r2SCAN meta-GGA predicts that Sc₄Pd₃Pt [R-3m] has a minimum scandium–platinum bond distance d_min of 2.83 Å and a minimum scandium–palladium bond distance d_min of 2.84 Å.

r²SCAN+rVV10 gives Sr₂O(OH)₂ [P-3m1] a minimum oxygen–hydrogen bond distance d_min of 0.96 Å and a minimum strontium–oxygen bond distance d_min of 2.49 Å.

r2SCAN meta-GGA gives CaRu₂C₂ [Fddd] a minimum ruthenium–carbon bond distance d_min of 2.00 Å and a minimum calcium–carbon bond distance d_min of 2.84 Å.

r²SCAN+rVV10 gives MgAtBr [C2/m] a minimum magnesium–bromine bond distance d_min of 2.67 Å and a minimum magnesium–astatine bond distance d_min of 2.99 Å.

r²SCAN+rVV10 predicts that CuOs2F12 [P-1] has a minimum osmium–fluorine bond distance d_min of 1.84 Å and a minimum copper–fluorine bond distance d_min of 1.93 Å.

r2SCAN meta-GGA predicts that Sr₂AlGe [Amm2] has a minimum aluminum–germanium bond distance d_min of 2.63 Å, a minimum strontium–germanium bond distance d_min of 3.34 Å and a minimum strontium–aluminum bond distance d_min of 3.37 Å.

r2SCAN meta-GGA predicts that Sb₃O₇F [Cmmm] has a minimum antimony–oxygen bond distance d_min of 1.89 Å and a minimum antimony–fluorine bond distance d_min of 2.12 Å.

r2SCAN meta-GGA gives SrPt₂Cd₄ [P4₂/mnm] a minimum platinum–cadmium bond distance d_min of 2.77 Å and a minimum strontium–platinum bond distance d_min of 3.29 Å.